{"formula": "F6RhZn", "sg": "R-3", "xc": "PBEsol", "volume per atom [A^3/atom]": 12.3}
{"formula": "As2Ga2InP", "sg": "Cm", "xc": "PBEsol", "effective mass of electrons [m₀]": 0.03}
{"formula": "Zr4VWN6", "sg": "C2/m", "xc": "HSE06", "remark": "not the ground state; doubtful: the cell and its end members may not have kept one structure", "ΔH_mix relative to Zr2VN3 (Immm) and Zr2WN3 (Immm) [meV/atom]": -30.69}
{"formula": "PdNb2S4Se2", "sg": "C2/m", "case": "+0.5% uniaxial strain along [010]", "xc": "r2SCAN+D3(BJ)", "electronic density of states near the Fermi level (within about 0.2 eV) [states/eV per atom]": 0.166, "strain energy Es [meV/atom]": 0.259, "uniaxial tensile stress (negative in compression) [GPa]": 0.763}